First-principles data

Within r2SCAN, tetragonal NbZn (P4/mmm, No. 123) is found to have a resistivity times mean free path, ρλ (in the basal plane) of 8.099 10⁻¹⁶ Ω m² and a resistivity times mean free path, ρλ (along c) of 24.05 10⁻¹⁶ Ω m².
tetragonal Sc$_{3}$Zn$_{2}$Ga (P4/mmm, No. 123) was studied in PBEsol, where its resistivity times mean free path, ρλ (in the basal plane) equals 13.67 10⁻¹⁶ Ω m², its resistivity times mean free path, ρλ (along c) equals 17.67 10⁻¹⁶ Ω m², its Poisson's ratio (Hill average) equals 0.269, its longitudinal speed of sound in a polycrystal equals 5.331 km/s, its transverse speed of sound in a polycrystal equals 2.997 km/s and its elastic Debye temperature equals 378.7 K.
Within PBEsol, BaScCu2Ge2 (P-3m1) is found to have a resistivity times mean free path, ρλ (in the basal plane) of 21.00 10⁻¹⁶ Ω m², a resistivity times mean free path, ρλ (along c) of 31.71 10⁻¹⁶ Ω m², a Poisson's ratio (Hill average) of 0.236, a longitudinal speed of sound in a polycrystal of 4.677 km/s, a transverse speed of sound in a polycrystal of 2.749 km/s and an elastic Debye temperature of 333.7 K.
Within PBEsol, tetragonal PdZn$_{3}$ (I4/mmm, No. 139) is found to have a resistivity times mean free path, ρλ (in the basal plane) of 9.249 10⁻¹⁶ Ω m² and a resistivity times mean free path, ρλ (along c) of 17.08 10⁻¹⁶ Ω m².